Simulation summary

- LaMnAl6 [P4/mmm], spins alternating (100) planes: DFT (r2SCAN) atomic volume 20 Å^3/atom